DFT results

ωB97M-V/SMD//B3LYP-D4 run on oxidation by aqueous H2O2 plus F⁻ anion of the Si-Si back bond of SiHF-Si on an edge of an H-capped Si10 cluster ((100) model), 3 further explicit waters, etchant at 1 mol/L, its parts already together, multistep oxidation (remark: this method missed its lab check; no saddle was found, so a constrained structure stands in for it) finished: relative Gibbs energy of TS1 (Si-O formation, 25 °C, separated reactants taken as zero) = 32.4 kJ/mol
r2SCAN+rVV10//rev-vdW-DF2 run on reaction Ru(acac)2* → Ru(acac)* + acac* on Al/Ru-terminated RuAl(110), acac: acetylacetonate (remark: the same calculation in rev-vdW-DF2 missed its lab check; a much lower path may exist; DFT didn't follow the whole path; the slab's lower magnetic state isn't used) finished: forward activation barrier from the adsorbed reactant = 1.82 eV
HSE06 on r2SCAN geometries run on a-InGaZnO (In:Ga:Zn = 3:1:2), O atom (bonded to 3 In and 1 Zn; 2.70 Å from the defect) at an O vacancy with one H 2.3 Å away (charge -1; as H on metal; the missing O was bonded to 3 In and 1 Ga; the metals nearest to the vacant site are Ga at 1.8 Å, In at 2.1 Å, In at 2.3 Å, In at 2.7 Å and Zn at 3.0 Å) (remark: such values missed their lab check; a learned potential made the glass; the structure isn't a minimum in HSE06; it may ionize in a larger cell; metals trap two of the electrons, and in HSE06 such forms are almost never as stable as charge +1) finished: nuclear quadrupole coupling constant C_Q of ¹⁷O = 2.08 MHz
rev-vdW-DF2 with HSE06 band edges run on zinc-blende indium antimonide [F-43m], C(i), with the pure elements as reservoirs (remark: an unsure finite-size correction; a lower state may be missing; not checked against measurements) finished: q minimizing the formation energy E_f(q) at E_F = E_g/2 above the VBM = 0.00 e
ωB97M-V/SMD//B3LYP-D4 with no outer waters run on [Hf(C4H4O4)(OH)2(H2O)2]⁰(aq), octahedral, singlet, ligand bound by 2 carboxyl O; ligand, in any protonation state: succinate finished: minimum Wiberg bond order between Hf and a carboxyl O of the ligand = 0.54, largest hafnium–carboxyl oxygen Wiberg bond order = 0.59, min. Hf–O(hydroxo) Wiberg bond order (WBO) = 0.90, highest Wiberg bond index (WBI) between Hf and a hydroxide ligand = 0.91, smallest Wiberg bond order among the Hf–OH2 bonds = 0.30, greatest Hf–O_w Wiberg index among the water ligands = 0.34
DD-RSH-CAM run on Al3InP4 [P-43m], Sc(In), an ordered alloy finished: only stable charge state = 0.00 e
r2SCAN+rVV10 run on bare W(110), surface W atom (bonded to 10 W, and to Al of the adsorbate; level with the adsorbate-free surface's top heavy atom) beside intact adsorbed AlMe2Cl, coverage 0.88 per nm² (remark: at best metastable, as a reacted form is lower) finished: minimum bond distance r_min(W–W) = 2.68 Å, maximum bond distance r_max(W–W) = 3.17 Å, tungsten–aluminum bond distance to the adsorbate = 2.74 Å
DFT (PBEsol) run on hexagonal gallium nitride, Mo(i), in the lowest form on its migration path (remark: a rival form or path lies close; not checked against measurements) finished: relaxation volume ΔV_rel of the +2 charge state, Fermi energy at the valence band edge = 18.5 Å³, relaxation volume at charge +2, Fermi level at the bottom of the conduction band = 29.7 Å³
r2SCAN+rVV10 run on Ge(100)-(2×1), with one OH and one H on each dimer, and every OH on the same side of the row, surface O atom (bonded to H and Ge, and to In of the adsorbate; 0.1 Å below the adsorbate-free surface's top heavy atom) beside the adsorbed product of the step O-H* + InMe3 → O-InMe2* + CH4, coverage 0.78 per nm² (remark: the product may have lower forms) finished: O–H bond length = 0.96 Å, O–Ge bond length = 1.86 Å, oxygen–indium bond distance to the adsorbate = 2.37 Å
PBE0-D4//rev-vdW-DF2 run on solid Ti(C10H24N2P)2(NMe2)2 (C10H24N2P has SMILES CN(C)P(=[N-])(C(C)(C)C)C(C)(C)C), molecular crystal, space group P21/c, 4 formula units per primitive cell (remark: the same calculation in rev-vdW-DF2 missed its lab check on differences between like compounds) finished: E_sub (no ZPE or thermal corrections) = 121.4 kJ/mol, latent heat of sublimation at 298 K, estimated by subtracting 2RT from the static energy = 116.5 kJ/mol, DFT-D4 dispersion term in the electronic sublimation energy = 147.4 kJ/mol
LAK on r2SCAN geometries run on amorphous InGaO_x (In/Ga = 1/5), O atom (bonded to 1 In and 2 Ga; 1.76 Å from the defect) at interstitial H (charge +1; as a hydroxyl; nearest metals Ga at 2.3 Å, Ga at 2.5 Å, Ga at 2.7 Å, In at 2.9 Å and In at 3.1 Å) (remark: such values missed their lab check; a learned potential made the glass) finished: nuclear quadrupole coupling constant C_Q of ¹⁷O = 3.90 MHz
HSE06-D3//r2SCAN+rVV10 run on MoO2Cl2 adsorbate on a bare m-ZrO2(001) slab, coverage 0.93 per nm², intact (remark: not checked against measurements; partly dissociated, with a bond stretched by over 18%; the surface is metastable, as it has a lower form; at best metastable, as a reacted form is lower in r2SCAN+rVV10; a bond of the surface opens) finished: adsorption energy (negative if bound) = -3.61 eV